DFT results

Calculations on a TiCrO₄(100) slab (Pmn2₁) (4.4 Å thin film) with PBEsol yield an average nearest-neighbor distance of 1.744 Å, a height difference between the highest and lowest nuclei in the film of 5.330 Å and a shortest interatomic distance of 1.569 Å.

Calculations on ordered HfSe₀.₇₅Te₁.₂₅ (P3m1) with SCAN yield a DOS within ~0.4 eV of E_F of 0.199 states/eV per atom.

Calculations on the (110) surface of fluorite-type SrCl2 (Fm-3m) (12.2 Å film) with r2SCAN yield a specific surface energy of 0.33 J/m2.

Calculations on C40 VSi2 (P6422) with PBEsol yield a lattice parameter a of 4.523 Å, a length of lattice vector c of 6.316 Å, a theoretical density of 4.768 g/cm3, an average nearest-neighbor distance of 2.470 Å and a shortest interatomic distance of 2.463 Å. In experiments on it, a = 4.562, c = 6.359 Å (hexagonal, CrSi2 type) and the density is 4.71 g/cm³ (CrSi2 type, X-ray).

With PBE, we obtain for BaSrMgWO₆ (F4̄3m) a theoretical density of 6.625 g/cm3, an average nearest-neighbor distance of 2.141 Å, a lattice parameter a of 8.095 Å, an average bond length from Ba to its 12 closest atoms of 2.863 Å and an average bond length from Sr to its 12 closest atoms of 2.863 Å.

With PBE, we obtain for a neutral W-on-Te antisite (next to 3 W) in MoWTe4 (P-6m2) (24-atom cell, from the pure elements) (remark: doubtful: it includes the strain energy of another functional's geometry) a defect formation energy of 4.39 eV.

With revPBE, we obtain for a BaFe₂PAs(100) slab (I4mm) (3.8 Å thin film) (remark: doubtful) an electron affinity χ of 4.15 eV.

Calculations on Sn_Sb (site 2 of 2) in GeSb₂Te₄ (R3m) (site fraction 1/8) with r2SCAN (remark: doubtful: it includes the strain energy of another functional's geometry) yield a substitution energy of -0.32 eV.